DFT results

compound  symmetry  functional  enthalpy of formation [eV atom⁻¹]
Ba2CoTeO6  C2/m  r2SCAN+U  -2.22